We ran DD-PBE0 on HSE06 geometries on a K-for-Ga substitution (KGa) in monoclinic Ga2O3 (charge -1, spin 1/2, on the Ga site with 6 O at a mean 2.00 Å, about C1 symmetry, nucleus: Ga with 4 O at 1.83 to 1.85 Å, 2.91 Å from the atom with the most spin) (remark: this charge is never the stable one; the isotropic part lacks core polarization) and found that its ⁶⁹Ga isotropic hyperfine coupling is -12.9 MHz and its axial hyperfine coupling constant b of ⁶⁹Ga (with A∥ = a + 2b) is 0.43 MHz.

We ran r2SCAN+rVV10 on wurtzite-type Zn0.67Mg0.33O containing Sc at 12.5% of cation sites and charge-balancing cation vacancies at 6.25% of cation sites (stress-free, one quasi-random Zn23Mg16Sc6O48 cell) (remark: this method missed its lab check) and found that its basal-plane high-frequency permittivity ε_∞,11, 3 ∥ c is 3.53 and its ε_zz^∞ (z ∥ c) is 3.59.

When zinc interstitial at the Ga-core Lomer edge dislocation in GaP in F-43m, cubic (Burgers vector 1/2⟨110⟩, line along ⟨110⟩, glide plane (001), core structure: 5/7 ring, one defect per 15.4 Å of line) is calculated with r2SCAN meta-GGA (remark: this method missed its lab check in Si; may be much too strong, as the cell's other dislocations add to the shear; the crystal between the cell's cores is strongly sheared), the dislocation binding energy for a Fermi level 0.34 eV above the valence band maximum, positive if attractive is 1.74 eV and the dislocation binding energy for a Fermi level 1.14 eV above the valence band maximum, positive if attractive is 2.12 eV.

When Ag at the W Σ3 (112) symmetric tilt GB with [1-10] tilt axis (bcc) (one solute atom per 0.74 nm²) is calculated with r2SCAN meta-GGA (remark: only its sign was checked against measurements), the change in ideal work of separation per segregant atom, Rice-Wang thermodynamic model, segregant remaining at its as-fractured site (negative if embrittling) is -1.73 eV and the change in work of separation per unit area (solute left in its as-cleaved position) is -0.38 J/m².

We ran r2SCAN+rVV10 on a free-standing (101) film of 6 cation layers cut from tetragonal (P42/nmc) ZrO2 (indexed on a 3.6 × 3.6 × 5.2 Å cell, 1×2 cell, bare, doped with 2 La for Zr and 1 O vacancy per 91 Å² cell, dopants in the middle layers) (remark: not checked against measurements; the doped film is only metastable) and found that its site-averaged lanthanum effective coordination number is 7.75, its mean lanthanum bond length ⟨d⟩ is 2.423 Å, its mean La Bader charge is 2.15 e, its nearest-neighbor La–La distance is 3.65 Å, its minimum distance between La and the oxygen vacancy is 4.26 Å and its average change in bond vectors far from the dopants is 0.11 Å.

We ran optB88-vdW//rev-vdW-DF2 on the reaction Ir(hfac)(CO)2(g) + 5/2 O2(g) → Ir(s) + 5/2 CF2O(g) + 2 CO2(g) + 5/2 CO(g) + HF(g) (hfac: hexafluoroacetylacetonate) (remark: this method missed its lab check, putting depositions too far uphill) and found that its reaction energy without zero-point or thermal corrections is -8.51 eV, its Gibbs reaction energy at 200 °C, all gases at 1 bar each is -12.08 eV, its Gibbs reaction energy at 300 °C, all gases at 1 bar each is -12.78 eV and its Gibbs reaction energy at 400 °C, all gases at 1 bar each is -13.46 eV.

When O on Si's site at the 90° Shockley partial in Si in Fd-3m (Burgers vector 1/6⟨112⟩, line along ⟨110⟩, glide plane (111), core structure: glide set, with the double-period reconstruction, one defect per 15.4 Å of line) is calculated with HSE06 on r2SCAN geometries (remark: the same calculation in r2SCAN missed its lab check), the binding energy to the dislocation in charge state 0 (positive = attractive) is 2.15 eV.

When the reaction of adsorbed Si3H8 with adsorbed fluorine to form adsorbed SiH3SiH2SiH2 and adsorbed HF on Si/Ti-terminated C54-TiSi2(131), with cell axes ordered a < b < c is calculated with optB88-vdW//rev-vdW-DF2 (remark: the same calculation in rev-vdW-DF2 missed its lab check; only an estimate, as no saddle converged; further bonds break past the saddle), the energy barrier measured from the isolated adsorbed reactants is 2.02 eV.

We ran HSE06 hybrid DFT on H_i near the interface of Al0.25Ga0.75As grown pseudomorphically on GaAs(001) (0.1 Å into the GaAs from interface 1, bonded to 1 As + 1 Ga at charge +1, bonded to 1 Ga at charge -1) (remark: one site in one model; a metastable level; this method missed its lab check) and found that its vertical CTL from q = +1 to q = 0 with respect to the GaAs VBM is 1.44 eV, its relaxation energy after the vertical transition from charge +1 to 0 is 0.22 eV, its vertical CTL from q = 0 to q = +1 with respect to the GaAs VBM is 0.87 eV, its relaxation energy after the vertical transition from charge 0 to +1 is 0.35 eV and its 1D configuration coordinate offset ΔQ, charge states +1/0 is 2.8 amu^½ Å.

We ran r2SCAN+rVV10//rev-vdW-DF2 on the reaction Ru(Me-amd)2(CO)2* → Ru(Me-amd)(CO)2* + Me-amd* on Ru(10-15) precovered with 23.6 B per nm² (1.69 nm² cell, Me-amd: N,N'-dimethylacetamidinate) (remark: the same calculation in rev-vdW-DF2 missed its lab check on clean surfaces' barriers; the search may have missed a lower arrangement of the layer; the barrier may be too low, as DFT didn't follow the whole path; it binds differently on the clean surface; the clean surface's cell may differ in width) and found that its E_TS(covered) − E_TS(clean), both relative to the gas phase is 4.08 eV.

When a vacant Ga site next to a Te-for-As substitution (VGa–TeAs) in zinc-blende GaAs (net spin 1 μB at charge -1 and 0 μB at charge -2) is calculated with HSE06 hybrid DFT, the (2-/-) defect level above the top of the valence band is 0.50 eV and the (2-/-) defect level below the bottom of the conduction band is 0.85 eV.

When a W-for-Al substitution (WAl) in MgAl2O4 spinel is calculated with DD-RSH-CAM (remark: a charge may not be stable), the lowest stable defect charge state is -2 e.